Calculated properties

[BEEF-vdW] Pd5Ag2Cu2Sn3 (Imm2): density of electronic states g(E) within roughly 0.4 eV on either side of the Fermi level = 0.379 states/eV per atom
[HSE] Sr8RhAu2 (C2/m): density of electronic states g(E) within roughly 0.4 eV on either side of the Fermi level = 0.580 states/eV per atom
[HISS] Mg-Y-Rh-Zn compound Mg3Y3Rh2Zn (P31m), Lu_Y, 1 out of 9: density of electronic states g(E) within roughly 0.4 eV on either side of the Fermi level = 0.509 states/eV per atom
[r²SCAN] TaNbPd (P4/nmm), neutral Nb vacancy, 24-atom cell: density of electronic states g(E) within roughly 0.4 eV on either side of the Fermi level = 0.728 states/eV per atom
[r²SCAN] SrAgCuGe2 (strontium silver copper germanide) (I-4m2), neutral Ag_i, 25-site supercell: density of electronic states g(E) within roughly 0.4 eV on either side of the Fermi level = 0.295 states/eV per atom
[r²SCAN+rVV10] Na2NiH4 (sodium nickel hydride) (I4/mmm): density of electronic states g(E) within roughly 0.4 eV on either side of the Fermi level = 0.149 states/eV per atom
[r²SCAN] Ti-Nb compound TiNb3 (Fm-3m), Zr_Ti, 1 out of 8: density of electronic states g(E) within roughly 0.4 eV on either side of the Fermi level = 1.577 states/eV per atom
[rVV10] Ta2NbWS8 (P3m1), Sb substituting for Ta (site 2 of 2), 1 in 6: density of electronic states g(E) within roughly 0.4 eV on either side of the Fermi level = 0.477 states/eV per atom
[r²SCAN] MAX-phase Ti2GaC, F_C, 1 out of 8: density of electronic states g(E) within roughly 0.4 eV on either side of the Fermi level = 0.403 states/eV per atom
[r²SCAN+rVV10] L12 TaCo3 (Pm-3m), Sn_Ta, 1 out of 8: density of electronic states g(E) within roughly 0.4 eV on either side of the Fermi level = 0.865 states/eV per atom
[r²SCAN+SOC] Ti2AlN (P63/mmc): density of electronic states g(E) within roughly 0.4 eV on either side of the Fermi level = 0.427 states/eV per atom
[BEEF-vdW] Ba-Pd compound Ba4Pd3 (I-43d), neutral V_Pd, 28-site supercell: density of electronic states g(E) within roughly 0.4 eV on either side of the Fermi level = 0.602 states/eV per atom
[GGA-PBEsol] Zn3Ga2Ge3N8 (Cmm2), Bi_Ge (site 2 of 2), 1 out of 6: density of electronic states g(E) within roughly 0.4 eV on either side of the Fermi level = 0.101 states/eV per atom
[v2-sregTM] Y-Au-Sn compound Y2Au2Sn (P42/mnm): density of electronic states g(E) within roughly 0.4 eV on either side of the Fermi level = 0.470 states/eV per atom
[OFR2] WCr2BiO8 (tungsten chromium bismuth oxide) (Cmmm): density of electronic states g(E) within roughly 0.4 eV on either side of the Fermi level = 0.277 states/eV per atom, spin polarization ratio near the Fermi energy = 81.57 %, maximum local spin moment = 2.501 μB
[GGA-PBEsol] Ba-Pt-In compound Ba5Pt2In (Fmmm), neutral V_Ba (14-fold site), 32-site supercell: density of electronic states g(E) within roughly 0.4 eV on either side of the Fermi level = 0.738 states/eV per atom
[r²SCAN+rVV10] NbRhNi (Amm2), Ti substituting for Nb (next to 2 Nb, 4 Ni and 6 Rh), 8.33% Ti: density of electronic states g(E) within roughly 0.4 eV on either side of the Fermi level = 0.656 states/eV per atom
[TM] Hf16Zr4C15N (Cm): density of electronic states g(E) within roughly 0.4 eV on either side of the Fermi level = 0.289 states/eV per atom
[rev-vdW-DF2] TaNbCAs (P63mc): density of electronic states g(E) within roughly 0.4 eV on either side of the Fermi level = 0.337 states/eV per atom
[AM05] Au5Sn (R32): density of electronic states g(E) within roughly 0.4 eV on either side of the Fermi level = 0.285 states/eV per atom
[rev-vdW-DF2] Ba-Ir-Cu compound Ba2IrCu (R3m): density of electronic states g(E) within roughly 0.4 eV on either side of the Fermi level = 0.701 states/eV per atom
[N12] TaMoN (tantalum molybdenum nitride) (P4/nmm), Li_Mo, with 6.25% lithium: density of electronic states g(E) within roughly 0.4 eV on either side of the Fermi level = 0.325 states/eV per atom
[r²SCAN] CaNiGe (calcium nickel germanide) (P4/nmm): density of electronic states g(E) within roughly 0.4 eV on either side of the Fermi level = 0.713 states/eV per atom
[optB88-vdW] ScIn2S4 (scandium indium sulfide) (Imma): density of electronic states g(E) within roughly 0.4 eV on either side of the Fermi level = 0.408 states/eV per atom
[GGA-PBEsol] Y-Nb-Sn compound YNbSn (P4/nmm), neutral Nb_Y, 24-site supercell: density of electronic states g(E) within roughly 0.4 eV on either side of the Fermi level = 0.793 states/eV per atom
[SCAN+rVV10] Mn3Fe2Si3 (P63/mcm): density of electronic states g(E) within roughly 0.4 eV on either side of the Fermi level = 0.543 states/eV per atom, spin polarization ratio near the Fermi energy = -37.81 %, maximum local spin moment = 2.946 μB
[r²SCAN] Cr-Pd-Au compound CrPdAu2 (P4/mmm), neutral Au_Pd, 32-site supercell: density of electronic states g(E) within roughly 0.4 eV on either side of the Fermi level = 0.570 states/eV per atom, spin polarization ratio near the Fermi energy = 73.18 %, net spin magnetisation per cell = 34.69 μB, maximum local spin moment = 3.913 μB
[HSE] ordered Hf0.5Ti0.5IrCoZn (P-4m2), Ta_Ti, 1 out of 4: density of electronic states g(E) within roughly 0.4 eV on either side of the Fermi level = 0.331 states/eV per atom
[DFT-LDA] ordered PdAu6Al0.5In0.5 (Cmmm): density of electronic states g(E) within roughly 0.4 eV on either side of the Fermi level = 0.325 states/eV per atom
[r²SCAN] MnPt2Ag (P4/mmm), neutral Pt-on-Ag antisite, 32-atom cell: density of electronic states g(E) within roughly 0.4 eV on either side of the Fermi level = 0.479 states/eV per atom, net spin magnetisation per cell = 0.000 μB, maximum local spin moment = 4.091 μB
[GGA-PBEsol] Ba3Ru2NiO9 (barium ruthenium nickel oxide) (P-3m1), neutral Ni_Ru, 30-site supercell (remark: not the ground state; doubtful: the moment doesn't fit the electron count, so bands are partly filled on this k-mesh): density of electronic states g(E) within roughly 0.4 eV on either side of the Fermi level = 0.613 states/eV per atom, spin polarization ratio near the Fermi energy = 3.45 %, net spin magnetisation per cell = 4.175 μB, maximum local spin moment = 1.587 μB
[r²SCAN+rVV10] cubic perovskite KFeF3, Sr_K, 1 out of 8 (remark: doubtful: the cells may be in different spin or electronic states, so their differences needn't come from the stated change): density of electronic states g(E) within roughly 0.4 eV on either side of the Fermi level = 0.276 states/eV per atom